Simulation summary

We ran r2SCAN on MgZr4O9 in C2/m and found that its volume is 12 Å³/atom. We ran r²SCAN+rVV10 on Th3B2C3 in P2/m and found that its volume is 16 Å³/atom. We ran r²SCAN+U on CoMnV4O12 in C2/m and found that its volume is 11 Å³/atom. We ran r2SCAN on IrKO3 in Pm-3m and found that its volume is 12 Å³/atom.